Calculated properties

PBEsol ΔSCF on r2SCAN+rVV10 geometries predicts that a Cl atom (bonded to Zn of the surface) of reacted AlCl3 (split into AlCl2 (on O and Zn) and Cl (on Zn)) on hydroxylated wurtzite ZnO(0001) with a bridging OH density of 5.6 × 10¹⁴ cm⁻² (areal coverage of 0.92 per square nanometer) (remark: its lab check passed, but had no case like this; the slab has an unscreened polarization field; the slab's own field lowers the top's lines by roughly 0.2 eV against the substrate's; other products may be lower) has a core-level Cl 2p3/2 binding energy (from the vacuum level of the adsorbate-free surface, calibrated to one measured line) of 201.60 eV.
r2SCAN ΔSCF on r2SCAN+rVV10 geometries gives a Cl atom (bonded to Sn; one of 2 alike) of intact adsorbed SnCl4 on clean Si-Co-Si trilayer-terminated CoSi2(111) (areal coverage of 0.91 per square nanometer) (remark: its lab check passed, but had no case like this; partly dissociated, with a bond stretched by over 18%; at best metastable, as a reacted form is lower) a core-level Cl 2p3/2 binding energy (from the Fermi level, calibrated to one measured line) of 198.05 eV.
r2SCAN ΔSCF on r2SCAN+rVV10 geometries predicts that a Cl atom (bonded to Ta; Cl-Ta 2.23 Å) of intact adsorbed TaCl5 on 2×1-reconstructed Si(100) slab with both atoms of every dimer singly F-terminated (areal coverage of 0.85 per square nanometer) (remark: its lab check passed, but had no case like this; less sure, as electrons probably drifted into a level that the hole pulls down) has a core-level Cl 2p3/2 binding energy (from the vacuum level of the adsorbate-free surface, calibrated to one measured line) of 205.71 eV.
r2SCAN ΔSCF on r2SCAN+rVV10 geometries predicts that a Cl atom (in Cl4Ta; bonded to Ta; one of 4 alike) of the adsorbed product of the step O-H* + TaCl5 → O-TaCl4* + HCl on hydroxylated hexagonal La2O3(0001) with a surface OH concentration of 10.0 × 10¹⁴ cm⁻² (areal coverage of 0.83 per square nanometer) (remark: its lab check passed, but had no case like this; one of several forms of this termination; the surface is metastable, as it has a lower form; the product may have lower forms; a little less sure, as it converged slowly) has a core-level Cl 2p3/2 binding energy (from the vacuum level of the adsorbate-free surface, calibrated to one measured line) of 203.71 eV.
PBEsol ΔSCF on r2SCAN+rVV10 geometries gives a Cl atom (bonded to Si, and to Hf of the surface) of intact adsorbed Si2Cl6 on amorphous HfO2 surface at a coverage of 6.7 OH per nm² (areal coverage of 0.84 per square nanometer) (remark: its lab check passed, but had no case like this; one small patch, and a learned potential made the glass; at best metastable, as a reacted form is lower) a core-level Cl 2p3/2 binding energy (from the vacuum level of the adsorbate-free surface, calibrated to one measured line) of 202.87 eV.
r2SCAN ΔSCF on r2SCAN+rVV10 geometries gives a Cl atom (bonded to Zr of the surface; one of 2 alike) of reacted PCl3 (split into ClP (on O) and 2 × Cl (on Zr)) on monoclinic ZrO2(-111) hydroxylated to 4.5 bridged OH groups/nm² (areal coverage of 0.75 per square nanometer) (remark: its lab check passed, but had no case like this; other products may be lower) a core-level Cl 2p3/2 binding energy (from the vacuum level of the adsorbate-free surface, calibrated to one measured line) of 202.09 eV.
RPBE ΔSCF on r2SCAN+rVV10 geometries gives a Cl atom (in AlCl2; bonded to Al, and to W of the surface) of the adsorbed product of the step AlCl3 → AlCl2* + Cl* on pristine W(110) (areal coverage of 0.88 per square nanometer) (remark: its lab check passed, but had no case like this; the product may have lower forms) a core-level Cl 2p3/2 binding energy (from the Fermi level, calibrated to one measured line) of 198.59 eV.
HSE06 ΔSCF on r2SCAN+rVV10 geometries predicts that a Cl atom (in Cl3Ti; bonded to Ti) of the adsorbed product of the step TiCl4 → TiCl3* + Cl* on bare AlN(10-10) (coverage 1.08 per nm²) (remark: its lab check passed, but had no case like this; the product may have lower forms) has a core-level Cl 2p3/2 binding energy (from the vacuum level of the adsorbate-free surface, calibrated to one measured line) of 202.94 eV.
PBEsol ΔSCF on r2SCAN+rVV10 geometries predicts that a Cl atom (in Cl2HSi; bonded to Si, and to Ti of the surface; one of 2 alike) of reacted SiHCl3 (split into Cl2HSi (on O and Ti) and Cl (on Ti)) on bare anatase TiO2(101) (coverage 0.86 per nm²) (remark: its lab check passed, but had no case like this; other products may be lower) has a core-level Cl 2p3/2 binding energy (from the vacuum level of the adsorbate-free surface, calibrated to one measured line) of 205.47 eV.